Calculated properties

Within G0W0@ωB97X-D3(BJ)//ωB97X-D3(BJ), gaseous PH2(NMe2) (name: (dimethylamino)phosphine) (remark: not checked against measurements) is found to have a binding energy of the occupied level numbered 10 from the HOMO, degenerate sets counted once of 21.8 eV, a binding energy of the occupied level numbered 11 from the HOMO, degenerate sets counted once of 23.3 eV and a binding energy of the occupied level numbered 12 from the HOMO, degenerate sets counted once of 28.3 eV.